Computed values

Crystal & Case & Theory & Remark & Lower bound on log10(r$_{uptake}$ on Pt(111) / r$_{uptake}$ on HfO$_2$) at 150 °C & Lower bound on log10(r$_{uptake}$ on Pt(111) / r$_{uptake}$ on HfO$_2$) at 250 °C & Upper bound on log10 of the uptake-rate ratio, Pt(111) to HfO$_2$, at 150 °C & Upper bound on log10 of the uptake-rate ratio, Pt(111) to HfO$_2$, at 250 °C \\
\hline
clean Pt(111) compared with amorphous HfO$_2$ with an OH density of 6.7 nm⁻² & initial uptake of tetrakis(dimethylamido)hafnium after the inhibitor acetylacetone (enol) (100 Pa; a layer with a one-molecule gap in each cell wherever it stays), precursor partial pressure 10 Pa & transition-state theory on rev-vdW-DF2//r²SCAN+rVV10 (no better than guessing on published processes) & this method missed its lab check on sticking probabilities; first steps on ideal surfaces, not a film's selectivity; one patch of a glass that a learned potential made; the limits are for a further step that takes 1 s or no time; this approach missed its lab check on selectivity; uptake on HfO2 is rough; uptake on Pt(111) may be too high & 8.9 & 7.3 & 18.4 & 15.0 \\